Calculated properties

Task: estimate the r2SCAN+U result for trigonal TlHgUBr6 [P-31c, no. 163].
Answer: electron effective mass 30.00 m_e

Task: estimate the r²SCAN result for cubic YCuAuIn [F-43m, no. 216].
Answer: DOS at the Fermi level 0.35 per eV per atom

Task: estimate the r2SCAN+rVV10 shifted to the HSE06 gap result for monoclinic NaTl3Ce2S6 [C2/m, no. 12].
Answer: calculated onset energy in excess of the band gap Eg 0.34 eV, photon energy hν at the 10 per micron onset of direct absorption 2.26 eV, direct absorption coefficient at 589 nm 5.1 per μm and ideal solar cell efficiency for a 0.5 μm thick absorber with direct absorption only 21.5 %

Task: estimate the r²SCAN result for Sr2YTaO6 [Fm-3m].
Answer: electric field gradient (EFG) Vzz at strontium nuclei 0.00 ×10²¹ V/m², electric field gradient (EFG) Vzz at yttrium nuclei 0.00 ×10²¹ V/m², electric field gradient (EFG) Vzz at tantalum nuclei 0.00 ×10²¹ V/m², electric field gradient (EFG) Vzz at oxygen nuclei -2.01 ×10²¹ V/m², electric field gradient asymmetry η at the oxygen nucleus 0.00 and magnitude of the O quadrupole coupling constant 1.25 MHz

Task: estimate the HSE06 result for orthorhombic Sr2ZnUS5 [Cmc21, no. 36].
Answer: calculated minimum direct energy gap 2.04 eV

Task: estimate the r2SCAN+U result for monoclinic Na3CeI4Br2 [C2, no. 5].
Answer: mean Bader basin volume V_Bader of Na 10.3 Å^3, mean Bader basin volume V_Bader of Ce 22.0 Å^3, mean Bader basin volume V_Bader of I 55.9 Å^3 and mean Bader basin volume V_Bader of Br 45.6 Å^3

Task: estimate the r²SCAN result for monoclinic Y4Co2Pd [Cm, no. 8].
Answer: net spin moment 0.00 μ_B/atom

Q: What does r²SCAN give for monoclinic Sc2Cu4Zn3 [C2/m, no. 12]?
A: The average net Bader charge per Sc atom is 1.53 e, the average net Bader charge per Cu atom is -0.61 e and the average net Bader charge per Zn atom is -0.20 e.

Q: What does r²SCAN give for orthorhombic Hf2Ni3P3 [Pnma, no. 62]?
A: The mean Bader basin volume V_Bader of Hf is 12.7 Å^3, the mean Bader basin volume V_Bader of Ni is 11.0 Å^3 and the mean Bader basin volume V_Bader of P is 16.9 Å^3.

Q: What does r²SCAN give for La10Bi8O27 [P1]?
A: The cell volume per atom is 18.2 Å³ per atom.

Task: estimate the r2SCAN shifted to the HSE06 gap result for rhombohedral Ag3PS3 [R3c, no. 161].
Answer: n(E ⊥ c) at 589 nm 2.93 and refractive index along the c axis at 589 nm 2.70

Q: What does r²SCAN give for half-Heusler NbRuSb?
A: The E_hull is 0.0 meV atom⁻¹, the E_coh per atom is 5.62 eV atom⁻¹, the mass density is 8.96 g/cm^3 and the energy of formation including the spin-orbit interaction is -0.528 eV atom⁻¹.